First-principles data

IrCo2Ni in P4/mmm, no. 123, Rh on the Co site, 1 in 16 by r2SCAN → substitution energy 0.28 eV
Sc6PtBi2 in P31m, no. 157, neutral native Sc interstitial, 27-atom cell by r2SCAN → greatest distance moved by any host atom 0.735 angstrom
B2 VRu in Pm-3m, Sc substituting for V, 1 in 16 by r2SCAN → density of electronic states g(E) within roughly 0.4 eV on either side of the Fermi level 1.403 states/eV per atom
SnGe3Si9C in Cm, no. 8 by r2SCAN → computed bandgap energy 0.00 eV
In7GaP2As6 in Pmm2, no. 25, neutral antisite Ga on the As sublattice (site 2 of 4), 32-atom cell, from the pure elements by PET-OMat-S (machine-learned potential) → defect formation energy 1.75 eV
Cs2GeF2Cl4(100) surface in I4/mmm, no. 139, 3.5 Å film by HSEsol+SOC → computed smallest direct gap 5.055 eV
Hf2MnO3 in P-62c, no. 190 by LDA (remark: doubtful: it includes the strain energy of another functional's geometry) → formation energy per atom -2.44 eV/atom
TiRh7 in Fm-3m, no. 225, Zr on the Ti site, 1 in 4 by r2SCAN → substitution energy -0.14 eV
Li2Cu2TeO6 in C2/m, no. 12 by PBEsol+DMFT → largest local d moment surviving at long times in the paramagnet 0.873 μB, largest unscreened (instantaneous) d-shell local moment 0.945 μB
AgC4N3 in Ima2 by evGW0@r2SCAN → computed largest spacing between adjacent energy levels near the Fermi level 6.057 eV, computed HOMO-LUMO energy gap ΔE_HL 6.057 eV
Co3Si3Ge in Cm, no. 8 by r2SCAN → V/N 12.7 Å3/atom
CaAuAgIn(110) surface in F-43m, no. 216, 9.8 Å film by HSE06 → computed bandgap energy 0.00 eV